r²SCAN+DMFT at 600 K with no U on the anions run on 2H-BaCoO₃ (#194) finished: T_vis of a 10 nm film from DMFT = 71.5 %, DMFT-calculated reflectivity R at λ = 633 nm = 18 %, PM-phase bandgap Eg in the DMFT calculation of optical spectra = 0.0 eV
r²SCAN+DMFT at 600 K with no U on the anions run on layered perovskite Sr2RuO4 (I4/mmm) finished: T_vis of a 10 nm film from DMFT = 80.2 %, DMFT-calculated reflectivity R at λ = 633 nm = 13 %, PM-phase bandgap Eg in the DMFT calculation of optical spectra = 0.0 eV